First-principles data

r²SCAN gives AgI [Cmcm] a maximum eigenvalue of the hole effective-mass tensor of 2.63 m₀, a DOS effective mass md* for holes of 0.71 m₀, a splitting between the top two valence bands at the VBM of 0.49 eV and a smallest energy separation to the next band among states near the valence band maximum of 0.36 eV. r²SCAN predicts that PbS [Immm] has a maximum eigenvalue of the hole effective-mass tensor of 0.74 m₀, a splitting between the top two valence bands at the VBM of 0.27 eV, a minimum energy separation to the next conduction band for states near the CBM of 0.27 eV, a smallest energy separation to the next band among states near the valence band maximum of 0.11 eV, an absolute CBM offset between spin channels of 0.00 eV and an abs(Ev↑ − Ev↓) of 0.00 eV. When PbS (Fm-3m) is measured, the hole mass is 0.1 m_e (approximate). r²SCAN gives ZrCdTl₂S₄ [C2/c] a maximum eigenvalue of the hole effective-mass tensor of 0.80 m₀, a splitting between the top two valence bands at the VBM of 0.85 eV, a minimum energy separation to the next conduction band for states near the CBM of 0.30 eV, a smallest energy separation to the next band among states near the valence band maximum of 0.65 eV and a mean effective mass m* of the heavier charge carrier of 0.59 m₀. r²SCAN predicts that Ba₂Tl₂O₅ [Pnma] has a maximum eigenvalue of the hole effective-mass tensor of 0.72 m₀, a splitting between the top two valence bands at the VBM of 0.57 eV, a minimum energy separation to the next conduction band for states near the CBM of 0.13 eV, a smallest energy separation to the next band among states near the valence band maximum of 0.33 eV, an absolute CBM offset between spin channels of 0.00 eV and an abs(Ev↑ − Ev↓) of 0.00 eV.